First-principles data

Calculations on a film of NbRu(110) on WSe2(0001) with r²SCAN+rVV10 with HSE06 band edges (remark: this method failed a lab check: a barrier's change between two metals on one substrate) yield an electron barrier of 0.558 eV and a hole barrier of 0.858 eV.
With r²SCAN+rVV10 with HSE06 band edges, we obtain for 1L-PtSe2/Al(100) (remark: this method failed a lab check: a barrier's change between two contacts, against spectra) an electron barrier of 0.939 eV and a hole barrier of 0.802 eV.
Calculations on a film of Al(110) on GaAs(110) with r²SCAN+rVV10 with HSE06 band edges (remark: this method failed a lab check: a barrier's change between two metals on one substrate) yield an electron barrier of 0.898 eV and a hole barrier of 0.407 eV. In experiments on Al on GaAs, the Schottky barrier for electrons is 0.796 eV (300 K, n-type FET channel, I-V fit with barrier replaced by V_B/n, ideality factor 1.125, forward I-V) and the Schottky barrier for holes is 0.61 eV (p-type, I-V).
Calculations on a film of Ni(111) on trigonal La2O3(0001) with r²SCAN+rVV10 with HSE06 band edges (remark: this method failed a lab check: a barrier's change between two metals on one substrate) yield an electron barrier of 1.52 eV and a hole barrier of 3.75 eV.
Calculations on the Fe(110)/tetragonal zirconia-type ZrO2(101) interface with r²SCAN+rVV10 with HSE06 band edges yield an electron barrier of 1.72 eV.
Calculations on the InGaP2(001)–Mg interface with r²SCAN with HSE06 band edges (remark: this method failed a lab check: a barrier's change between two contacts on one III–V crystal; this method failed a lab check: a barrier's change between two nitrides or other such compounds on Si or Ge) yield an electron barrier of 0.686 eV and a hole barrier of 1.05 eV.
Calculations on the CdSe(10-10)–Ta interface with r²SCAN with HSE06 band edges (remark: this method failed a lab check: a barrier's change between two contacts on one III–V crystal; this method failed a lab check: a barrier's change between two nitrides or other such compounds on Si or Ge) yield an electron barrier of -0.451 eV and a hole barrier of 1.87 eV.
Calculations on a film of ZrW2(110) on MgB7(011) with r²SCAN+rVV10 with HSE06 band edges (remark: this method failed a lab check: a barrier's change between two metals on one substrate) yield an electron barrier of 0.736 eV and a hole barrier of 1.42 eV.
With r²SCAN+rVV10 with HSE06 band edges, we obtain for a film of bcc W(100) on InBr(010) (remark: this method failed a lab check: a barrier's change between two metals on one substrate) an electron barrier of -0.144 eV and a hole barrier of 1.45 eV.
With r²SCAN+rVV10 with HSE06 band edges, we obtain for the V(110)/SrO(110) interface an electron barrier of 0.192 eV.
With r²SCAN+rVV10 with HSE06 band edges, we obtain for a film of SrTl(110) on rhombohedral BaTiO3(11-20) (remark: this method failed a lab check: a barrier's change between two metals on one substrate) an electron barrier of 0.226 eV and a hole barrier of 3.44 eV.
Calculations on I4/m Ta4N5(001) on Fm-3m SrS(100) with r²SCAN+rVV10 with HSE06 band edges (remark: this method failed a lab check: a barrier's change between two metals on one substrate) yield an electron barrier of 0.528 eV and a hole barrier of 2.89 eV.